{"formula": "free-standing (111) slab of monoclinic (P21/c) HfO2 with 5 cation layers", "case": "ε_xx = ε_yy = -1.5%, clean slab", "xc": "r²SCAN+rVV10", "remark": "not checked against measurements", "mean bond length in cation layer 1 (counted from the surface, mean of both faces) [Å]": 2.092, "mean bond length in cation layer 2 (counted from the surface, mean of both faces) [Å]": 2.111, "mean bond length in cation layer 3 (counted from the surface, mean of both faces) [Å]": 2.113}